r²SCAN run on HfSiTe (space group P4/nmm), (100) surface, 5.5 Å film (remark: doubtful: so small a gap may close between the k-points) finished: calculated band gap = 0.02 eV